First-principles data

crystal & symmetry & theory & calculated density [g cm⁻³] & energy above the convex hull of competing phases [meV per atom] & cohesive energy per atom [eV/atom] & total density of states (TDOS) at E$_{F}$ [per eV per atom] \\
\hline
ReRuB4 & P-6m2 & r2SCAN & 10.22 & -7 & 6.83 & 0.18 \\